compound  space group  system  theory  result
K2Hf3O6(O2)  P-1  -  r2SCAN0  mean atomic volume 15.4 Å³ per atom
Ti5VBe2B10  Amm2, no. 38  spin-orbit: if heavy  phonons alone in r2SCAN, at 300 K  electron-phonon resistivity ρ_e-ph at T = 300 K 10.99 μΩ-cm; electron MFP at 300 K (r²SCAN, incl. SOC correction if any) 19.5 nm
Ba9AgCd4Sb9  Pmc21, no. 26  -  r2SCAN+rVV10  bulk elastic modulus 36 GPa
MgSc3CrZr3N8  Pmmm  -  r2SCAN meta-GGA  smallest eigenvalue of the plasma frequency tensor 3.37 eV; second-largest principal plasma energy ħω_p as a fraction of the largest 0.94; flat-surface solar absorptance 57 %; light transmittance τ_v of a layer of thickness 10 nm under daylight illumination 79 %; −Re(ε)/Im(ε) at a wavelength of 633 nm 0.00; reflectance at 633 nm 13 %
Hf4Ti2RhIr5Bi2Sb4  P-4m2, no. 115  -  r2SCAN meta-GGA  elastic shear modulus 66 GPa; elastic modulus 175 GPa
LaZnSb2  P21/c  (110) surface  r2SCAN+rVV10  surface energy γ 0.68 J m⁻²
GeI2Br2  F-43m  -  r2SCAN+rVV10  bulk elastic modulus 5 GPa
BaLaZnTl  F-43m, no. 216  -  r2SCAN meta-GGA  bulk elastic modulus 36 GPa